At the r²SCAN level, IrCoCu2Al6 (space group P-3m1) (P-3m1 order with 33% unlike pairs) shows a volume of 14.6 Å³ per atom.
At the GGA-PBEsol level, NbMoAs$_4$ (space group P2/m) (+0.75% shear strain between [010] and [001]) shows a density of states within about 0.4 eV of the Fermi level of 0.360 states/eV per atom, an energy relative to the unstrained cell of 0.359 meV/atom and a shear stress of 0.895 GPa.
At the vdW-DF-cx level, SnSiAs$_2$ (space group I$\bar{4}$2d) (remark: without LO-TO splitting) shows a highest zone-center phonon of 388 cm⁻¹.
At the BEEF-vdW level, Hf$_2$IrRhCo$_2$Ga$_2$ (space group P$\bar{4}$m2) shows a volume of 15.0 Å³ per atom.